| crystal | symmetry | case | theory | remark | result |
|---|---|---|---|---|---|
| LaYAg2(1 1 0) surface | Fm-3m | film 13.0 angstroms in thickness | DFT-HSE06 | - | density of states within about 0.2 eV of the Fermi level 0.738 states/eV per atom |
| Ca2Rh3Pt | R-3m | Ni_Rh, substituted fraction x = 1/12 | DFT-HSE06 | doubtful: it includes the strain energy of another functional's geometry | substitution energy 0.39 eV |
| RuGeSi(0 0 1) surface | P4/nmm | film 10.7 angstroms in thickness | vdW-DF2 | - | theoretical band gap 0.00 eV |
| RbNa2NiO2 | I4/mmm | (100) surface, 9.3 Å film | r2SCAN+rVV10 | - | magnetic moment 0.17 μB per atom |
| NaBiHf2O6 | C2/m | vanadium at the Hf position, substituted fraction x = 1/6 | DFT-r2SCAN | - | net spin moment of the cell 1 μB |
| Ag7Cu3(1 1 0) surface | P4/mmm | film 6.0 angstroms in thickness | DFT-HSE06 | doubtful: it includes the strain energy of another functional's geometry | surface energy 0.94 J/m² |
| CrHfCN | Cm | V_Cr⁰, 32-atom supercell | PBEsol+DMFT | - | largest lasting moment of a d shell in the paramagnet 2.594 μB; largest instantaneous moment of a d shell 2.953 μB |
| GaAlBN3 | P21 | V_Al⁰, 36-atom supercell | DFT-r2SCAN | - | net spin moment of the cell 3 μB; largest spin moment on one atom 0.520 μB |